First-principles data

According to PBEsol on r2SCAN+rVV10 geometries, perovskite SrZrO3 with 1 Al for Zr and 1 Nb for Zr in 8 formula units (lowest arrangement found, stress-free, space group P-1, pseudocubic axes a ≤ b ≤ c) (remark: not checked against measurements) has a mean Born effective charge of Nb along a of 7.36 e, a mean Born effective charge of Nb along b of 7.28 e, a mean Born effective charge of Nb along c of 6.22 e, a mean Born effective charge of Al along a of 3.66 e, a mean Born effective charge of Al along b of 3.66 e and a mean Born effective charge of Al along c of 4.11 e. At the PBEsol on r2SCAN+rVV10 geometries level, perovskite-phase SrZrO₃ with Nb occupying 1 of the Zr sites and N occupying 1 of the O sites in 8 formula units (lowest-energy config. found, stress = 0, SG P1, pseudocubic a ≤ b ≤ c) (remark: not checked against measurements) shows a mean Born effective charge of Nb along a of 6.42 e, a mean Born effective charge of Nb along b of 6.43 e, a mean Born effective charge of Nb along c of 6.57 e, a mean Born effective charge of O along a of -2.89 e, a mean Born effective charge of O along b of -2.90 e and a mean Born effective charge of O along c of -2.76 e.